Calculations on dissolved Cr in TiSi in Pnma (rich limits set by the pure elements or spontaneous vacancies, ignoring other compounds) with optB86b-vdW on r²SCAN geometries (remark: the same calculation in r2SCAN missed its lab check) yield an equilibrium activation energy of diffusion by Ti vacancies, from its most stable site (Ti-rich) of 7.10 eV and an equilibrium activation energy of diffusion by Ti vacancies, from its most stable site (Si-rich) of 4.56 eV.